DFT results

At the MACE-MPA-0 (machine-learned potential) level, TiNiGa [P-62m] (biaxially strained by -1% in the (10-10) plane) shows a lowest optical phonon at the zone centre (negative if imaginary) of 117.0 cm⁻¹.

According to MACE-MPA-0 (machine-learned potential), CoPdAgIn [Pmmm] (with the lattice vectors of PtPdAgIn) has a lowest optical phonon at the zone centre (negative if imaginary) of 53.92 cm⁻¹.

At the PBEsol level, CuSnCl6 [R-3] shows a lowest optical phonon at the zone centre (negative if imaginary) of 77.40 cm⁻¹.

At the SevenNet-l3i5 (machine-learned potential) level, Ti5W [P-1] shows a lowest optical phonon at the zone centre (negative if imaginary) of 66.83 cm⁻¹.

At the r2SCAN level, TaNb3AsBi3 [Pmm2] (-2.4% [010] uniaxial strain) shows a lowest optical phonon at the zone centre (negative if imaginary) of 40.67 cm⁻¹.

According to HSE06, TaSc2Ru3 [P4/mmm] has a lowest optical phonon at the zone centre (negative if imaginary) of 90.32 cm⁻¹.

At the PBEsol level, ordered Mg0.4Zn0.6Se0.6Te0.4 [R3m] shows a lowest optical phonon at the zone centre (negative if imaginary) of 24.55 cm⁻¹.

According to HSE06, chalcopyrite CdSiAs2 (under +1.5% shear between [110] and [001]) has a lowest optical phonon at the zone centre (negative if imaginary) of 52.64 cm⁻¹.